First-principles data

Calculations on Ni5Lu [P6/mmm, No. 191] with r2SCAN meta-GGA yield a ⟨q_Bader⟩(Lu) of 1.70 e and a ⟨q_Bader⟩(Ni) of -0.34 e.
Calculations on ZnRh2Mg8 [C2/m, No. 12] with r2SCAN meta-GGA yield a ⟨q_Bader⟩(Mg) of 1.42 e, a ⟨q_Bader⟩(Rh) of -4.37 e and a ⟨q_Bader⟩(Zn) of -2.62 e.
Calculations on Au2Pd4Hf [P1, No. 1] with r2SCAN meta-GGA yield a ⟨q_Bader⟩(Hf) of 1.90 e, a ⟨q_Bader⟩(Pd) of -0.29 e and a ⟨q_Bader⟩(Au) of -0.37 e.
Calculations on MnBa2Se2F2 [P-4m2, No. 115] with r2SCAN meta-GGA yield a ⟨q_Bader⟩(Ba) of 1.59 e, a ⟨q_Bader⟩(Mn) of 1.06 e, a ⟨q_Bader⟩(Se) of -1.26 e and a ⟨q_Bader⟩(F) of -0.85 e.
With r2SCAN meta-GGA, we obtain for Mo5Nb3 [Im-3m, No. 229] a ⟨q_Bader⟩(Nb) of 0.61 e and a ⟨q_Bader⟩(Mo) of -0.37 e.
Calculations on Sn2RbCsSb2 [P3m1, No. 156] with r²SCAN+rVV10 yield a ⟨q_Bader⟩(Cs) of 0.69 e, a ⟨q_Bader⟩(Rb) of 0.73 e, a ⟨q_Bader⟩(Sn) of 0.00 e and a ⟨q_Bader⟩(Sb) of -0.71 e.
With r2SCAN meta-GGA, we obtain for GaVNbC [P63mc, No. 186] a ⟨q_Bader⟩(Nb) of 1.21 e, a ⟨q_Bader⟩(V) of 1.25 e, a ⟨q_Bader⟩(Ga) of -0.64 e and a ⟨q_Bader⟩(C) of -1.82 e.
Calculations on Sc2Ir5Ge [Pbam] with r2SCAN meta-GGA yield a ⟨q_Bader⟩(Sc) of 1.63 e, a ⟨q_Bader⟩(Ir) of -0.72 e and a ⟨q_Bader⟩(Ge) of 0.34 e.
With r2SCAN meta-GGA, we obtain for Zn4RuSc [F-43m, No. 216] a ⟨q_Bader⟩(Sc) of 1.56 e, a ⟨q_Bader⟩(Ru) of -0.83 e and a ⟨q_Bader⟩(Zn) of -0.18 e.
With r2SCAN meta-GGA, we obtain for Cu6PdMn [P-6m2, No. 187] a ⟨q_Bader⟩(Mn) of 0.72 e, a ⟨q_Bader⟩(Pd) of -0.40 e and a ⟨q_Bader⟩(Cu) of -0.05 e.
Calculations on Y2Pd3AlGe4 [P-4m2] with r2SCAN meta-GGA yield a ⟨q_Bader⟩(Y) of 1.76 e, a ⟨q_Bader⟩(Pd) of -0.97 e, a ⟨q_Bader⟩(Al) of 1.72 e and a ⟨q_Bader⟩(Ge) of -0.58 e.
With r2SCAN meta-GGA, we obtain for Al3FeY2 [R-3m, No. 166] a ⟨q_Bader⟩(Y) of 1.43 e, a ⟨q_Bader⟩(Fe) of -1.07 e and a ⟨q_Bader⟩(Al) of -0.59 e.
With r2SCAN meta-GGA, we obtain for Ga4InMg3 [Pmma, No. 51] a ⟨q_Bader⟩(Mg) of 1.51 e, a ⟨q_Bader⟩(In) of -0.23 e and a ⟨q_Bader⟩(Ga) of -1.07 e.
Calculations on Ba2MgIn2Sb4 [C2/m] with r²SCAN+rVV10 yield a ⟨q_Bader⟩(Ba) of 1.29 e, a ⟨q_Bader⟩(Mg) of 1.51 e, a ⟨q_Bader⟩(In) of 0.26 e and a ⟨q_Bader⟩(Sb) of -1.15 e.
Calculations on Ni4SrSi4 [P42/nmc, No. 137] with r2SCAN meta-GGA yield a ⟨q_Bader⟩(Sr) of 1.34 e, a ⟨q_Bader⟩(Ni) of -0.45 e and a ⟨q_Bader⟩(Si) of 0.11 e.
With r²SCAN+U, we obtain for Co2YBaO5 [P1, No. 1] a ⟨q_Bader⟩(Ba) of 1.57 e, a ⟨q_Bader⟩(Y) of 2.25 e, a ⟨q_Bader⟩(Co) of 1.42 e and a ⟨q_Bader⟩(O) of -1.33 e.